Simulation summary

Compound; System; Functional; Remark; Result
amorphous In-Ga-Zn-O (In:Ga:Zn = 4:1:1); "O atom (of a hydroxyl; neighbours Zn at 2.06 Å (which has 4 O), Zn at 2.15 Å (4 O), In at 2.25 Å (6 O); H at 0.973 Å; 0.97 Å from the defect) at interstitial H (charge +1; as a hydroxyl; nearest metals Zn at 2.4 Å, Zn at 2.5 Å, In at 2.6 Å, Ga at 2.6 Å and Ga at 2.8 Å), 1 eV broadening applied, energy calibrant: measured ZnO peak"; r2SCAN with half a core hole; "not checked against measurements; a learned potential made the glass"; "O K-edge XANES peak height (absolute cross section, peak 1 of 4) 1.12 Mb; X-ray absorption cross-section σ at the 2nd of 4 O K-edge peaks 1.22 Mb; σ_abs at the 3rd of 4 O K-edge peaks 0.64 Mb; σ_abs at the 4th of 4 O K-edge maxima 0.55 Mb"
amorphous In-Ga-Zn oxide (In:Ga:Zn = 4:2:3); O atom (neighbours Ga at 1.85 Å (which has 4 O), Ga at 1.86 Å (4 O), In at 2.19 Å (6 O)), defect-free, quenched sample 5, 1 eV broadening, energy scale calibrated to ZnO's measured peak; LAK with a full core hole on r2SCAN geometries; "not checked against measurements; a learned potential made the glass"; "O K-edge XANES peak height (absolute cross section, peak 1 of 3) 0.93 Mb; X-ray absorption cross-section σ at the 2nd of 3 O K-edge peaks 1.14 Mb; σ_abs at the 3rd of 3 O K-edge peaks 0.91 Mb"
amorphous In-Ga-Zn-O (In:Ga:Zn = 1:4:1); O atom (neighbours Ga at 1.83 Å (which has 5 O), Ga at 1.86 Å (4 O), Zn at 2.06 Å (5 O)), pristine, quenched model 1, 1 eV broadening, energies calibrated against the measured ZnO peak; r2SCAN with half a core hole; "not checked against measurements; a learned potential made the glass"; "O K-edge XANES peak height (absolute cross section, peak 1 of 3) 0.96 Mb; X-ray absorption cross-section σ at the 2nd of 3 O K-edge peaks 0.97 Mb; σ_abs at the 3rd of 3 O K-edge peaks 1.06 Mb"
a-GaZnO (Ga:Zn = 1:1); O atom (neighbours Ga at 1.88 Å (which has 4 O), Zn at 1.93 Å (4 O), Ga at 1.96 Å (5 O)), pristine, quenched model 1, 1 eV broadening, energies calibrated against the measured ZnO peak; LAK with a full core hole on r2SCAN geometries; "not checked against measurements; a learned potential made the glass"; "O K-edge XANES peak height (absolute cross section, peak 1 of 4) 1.26 Mb; X-ray absorption cross-section σ at the 2nd of 4 O K-edge peaks 0.96 Mb; σ_abs at the 3rd of 4 O K-edge peaks 0.49 Mb; σ_abs at the 4th of 4 O K-edge maxima 0.46 Mb"